{"formula": "HfZrC2", "sg": "P4/mmm", "case": "neutral Zr-on-Hf antisite, 32-atom cell, from the pure elements", "xc": "PBE", "formation energy [eV]": 0.17}
{"formula": "cesium sodium chloride Cs2NaCl3", "sg": "P-3m1", "case": "neutral Cl vacancy defect (Vac(Cl)) (3-fold site), pure-element reservoirs, 24-atom supercell", "xc": "PBE", "remark": "doubtful: it includes the strain energy of another functional's geometry", "formation energy [eV]": 5.00}
{"formula": "barium lead titanium oxide Ba2PbTiO6", "sg": "Cm", "case": "neutral O self-interstitial (O(i)), pure-element reservoirs, 30-atom supercell", "xc": "RPBE", "remark": "doubtful: it includes the strain energy of another functional's geometry", "formation energy [eV]": 1.48}
{"formula": "Hf2CN", "sg": "R-3m", "case": "neutral N on the C site (N(C)), pure-element reservoirs, 52-atom supercell", "xc": "MACE-MPA-0 (machine-learned potential)", "formation energy [eV]": -1.69}
{"formula": "beta-WSi2", "case": "neutral Si vacancy defect (Vac(Si)), W-rich case, periodic cell with 27 atoms", "xc": "MACE-MPA-0+D3(BJ) (machine-learned potential)", "formation energy [eV]": 1.01}
{"formula": "TaMoN2", "sg": "P-3m1", "case": "neutral Ta vacancy, 36-atom cell, from the pure elements", "xc": "PBEsol", "formation energy [eV]": 1.76}
{"formula": "Hg2Zn2S3Se", "sg": "P3m1", "case": "neutral Zn-on-Hg antisite (next to 1 S and 3 Se), 32-atom cell, from the pure elements", "xc": "LAK", "remark": "doubtful: it includes the strain energy of another functional's geometry", "formation energy [eV]": -2.32}
{"formula": "Sn3S2Se", "sg": "P-3m1", "case": "neutral Se self-interstitial (Se(i)), pure-element reservoirs, 24-atom supercell", "xc": "r²SCAN", "remark": "doubtful: it includes the strain energy of another functional's geometry", "formation energy [eV]": 3.51}
{"formula": "Rb3As5O9", "sg": "P31m", "case": "neutral O vacancy defect (Vac(O)) (2-fold site), pure-element reservoirs, 34-atom supercell", "xc": "PBE", "remark": "doubtful: it includes the strain energy of another functional's geometry", "formation energy [eV]": 3.36}
{"formula": "BaK3Se2Cl", "sg": "P4/mmm", "case": "neutral Cl vacancy defect (Vac(Cl)), pure-element reservoirs, 28-atom supercell", "xc": "PBEsol", "remark": "doubtful", "formation energy [eV]": 4.20}
{"formula": "NbSiC2", "sg": "P63mc", "case": "neutral Nb self-interstitial (Nb(i)), pure-element reservoirs, 32-atom supercell", "xc": "PBEsol", "formation energy [eV]": 1.44}
{"formula": "CsCl-type RuZr", "case": "neutral H interstitial defect (H(i)), Zr-rich case, periodic cell with 32 atoms", "xc": "PBEsol", "formation energy [eV]": 0.04}
{"formula": "ScBiAl2O6", "sg": "R3", "case": "neutral Bi vacancy, 40-atom cell, from the pure elements", "xc": "PBEsol", "formation energy [eV]": 5.22}
{"formula": "omega-WB2", "case": "neutral B vacancy defect (Vac(B)) (site 1 of 3), B-rich case, periodic cell with 48 atoms", "xc": "r²SCAN", "formation energy [eV]": 2.58}
{"formula": "lead bromide PbBr2", "sg": "P3m1", "case": "neutral Br vacancy defect (Vac(Br)) (site 2 of 6), Br-rich case, periodic cell with 36 atoms", "xc": "PET-OMat-S (machine-learned potential)", "remark": "doubtful: it includes the strain energy of another functional's geometry", "formation energy [eV]": 2.45}
{"formula": "rhombohedral CsGeBr3", "case": "neutral Br self-interstitial (Br(i)), pure-element reservoirs, 35-atom supercell", "xc": "PET-OMAD-S (machine-learned potential)", "formation energy [eV]": -0.15}
{"formula": "C14 Laves phase Re2Zr", "case": "neutral Zr vacancy defect (Vac(Zr)), Re-rich case, periodic cell with 36 atoms", "xc": "r²SCAN", "formation energy [eV]": 3.26}
{"formula": "lithium silicide Li2Si", "sg": "R-3m", "case": "neutral Si on the Li site (Si(Li)) (13-fold site), Si-rich case, periodic cell with 24 atoms", "xc": "PBEsol", "formation energy [eV]": 0.39}
{"formula": "MgCaGe2Si2", "sg": "R3m", "case": "neutral Ge on the Si site (Ge(Si)) (site 1 of 2), pure-element reservoirs, 24-atom supercell", "xc": "PBEsol", "formation energy [eV]": -0.13}
{"formula": "rhodium platinum boride Rh5PtB6", "sg": "R32", "case": "neutral Rh vacancy defect (Vac(Rh)) (site 2 of 2), pure-element reservoirs, 24-atom supercell", "xc": "PBEsol", "formation energy [eV]": 3.03}
{"formula": "SbAs7", "sg": "Pm", "case": "neutral As vacancy (site 4 of 7), 64-atom cell, Sb-rich", "xc": "PET-OMat-S (machine-learned potential)", "remark": "doubtful: it includes the strain energy of another functional's geometry", "formation energy [eV]": 0.82}
{"formula": "palladium nickel silicide PdNiSi2", "sg": "P21/m", "case": "neutral Ni self-interstitial (Ni(i)), pure-element reservoirs, 32-atom supercell", "xc": "PBEsol", "remark": "doubtful: it includes the strain energy of another functional's geometry", "formation energy [eV]": -0.14}
{"formula": "wurtzite AlN", "sg": "P63mc", "case": "neutral Al interstitial, 48-atom cell, Al-rich", "xc": "LDA", "remark": "doubtful: it includes the strain energy of another functional's geometry", "formation energy [eV]": 8.60}
{"formula": "Ga2PSb", "sg": "R3m", "case": "neutral Ga on the P site (Ga(P)), pure-element reservoirs, 28-atom supercell", "xc": "PBE", "formation energy [eV]": 1.26}